Computed values

1. polar o-Hf0.5Zr0.5O2 with 3.12% of the cations replaced by Be and 1.56% of the O sites left vacant as compensation, (111) film at +2% biaxial strain, one quasi-random Zr16Hf15BeO63 cell, uniform polarization reversal with the polar and spacer layers swapping roles: HSE06 on r2SCAN+rVV10 geometries (remark: another path to the same state is lower) calculated bandgap energy (at the transition state) 5.61 eV
2. wurtzite GaN with Be on 4.17% of the cation sites and Zr on 4.17% of the cation sites, stress-free, one quasi-random Ga44Be2Zr2N48 cell, uniform polarization reversal through the layered hexagonal structure: HSE06 on r2SCAN+rVV10 geometries calculated bandgap energy (at the transition state) 2.70 eV
3. SnS-type Sn2SeTe monolayer, SnSe side up and SnTe side down, relaxed from a polar start: HSE06 on r2SCAN+rVV10 geometries (remark: not checked against measurements) calculated bandgap energy 1.21 eV
4. CaTiO3 perovskite, 2 Ca replaced by K and 2 Ti replaced by Ta, 8 formula units, one quasi-random cell, stress-free, space group Cc: DD-PBE0 on r2SCAN+rVV10 geometries (remark: not checked against measurements) calculated bandgap energy 3.96 eV
5. zinc blende Al0.67Sc0.33N with Ca on 2.08% of the cation sites and Ti on 2.08% of the cation sites, stress-free, one quasi-random Al30Sc16TiCaN48 cell: HSE06 on r2SCAN+rVV10 geometries (remark: this method missed its lab check) calculated bandgap energy (counting any defect levels) 3.45 eV
6. polar o-HfO2 with 6.25% of the cations replaced by La and 1.56% of the O sites left vacant as compensation, clamped to the polar phase's (111) plane at -1% biaxial strain, in its own lowest orientation, one quasi-random Hf30La2O63 cell: r²SCAN (remark: not checked against measurements) calculated bandgap energy (counting any defect levels) 4.03 eV
7. MgBr2 (top)/ZrSe2 (bottom) bilayer with antiparallel alignment and AbC AcB stacking, sites lettered from the bottom, anions in capitals, strained to a common lattice: LDA (remark: not checked against measurements) calculated bandgap energy 0.31 eV
8. tetragonal (P42/nmc) ZrO2 with Y on 3.12% of the cation sites and V on 3.12% of the cation sites, stress-free, one quasi-random Zr30YVO64 cell: HSE06 on r2SCAN+rVV10 geometries (remark: not checked against measurements) calculated bandgap energy (counting any defect levels) 4.13 eV
9. layered hexagonal (held flat) GaN with Ca on 16.7% of the cation sites and Hf on 16.7% of the cation sites, clamped to the wurtzite phase's (0001) plane at 0% biaxial strain, one quasi-random Ga32Ca8Hf8N48 cell: r²SCAN (remark: the same calculation in HSE06 missed its lab check) calculated bandgap energy (counting any defect levels) 1.94 eV
10. cation-codoped polar orthorhombic ZrO2 containing Ba (3.12% of cation sites) and Mo (3.12% of cation sites), stress-free, one quasi-random Zr30BaMoO64 cell: HSE06 (remark: not checked against measurements) calculated bandgap energy (counting any defect levels) 3.41 eV
11. Mg-substituted wurtzite ZnS (50% cation-site substitution), stress-free, one quasi-random Zn24Mg24S48 cell: LDA (remark: the same calculation in HSE06 missed its lab check) calculated bandgap energy (counting any defect levels) 2.69 eV
12. AbA BcB-stacked Janus bilayer WSSe (S-W-Se/Se-W-S), at +2% biaxial strain, sites lettered from the bottom, anions in capitals: HSE06 on r2SCAN+rVV10 geometries (remark: not checked against measurements) calculated bandgap energy 1.52 eV